{"formula": "beta-trisilicon tetranitride", "sg": "#176", "case": "vanadium dopant on a Si site, charge state -1, 2 unpaired electrons", "xc": "DFT-r2SCAN", "V off-site displacement Δr [angstrom]": 0.14}
{"formula": "ZnInGaO4", "sg": "R3m", "case": "V on Ga's site, ordered model, charge +2", "xc": "DFT-r2SCAN", "V off-site displacement Δr [angstrom]": 0.04}
{"formula": "AlN (aluminium nitride)", "case": "vanadium dopant on an Al site, uncharged, 2 unpaired e⁻", "xc": "DFT-r2SCAN", "V off-site displacement Δr [angstrom]": 0.07}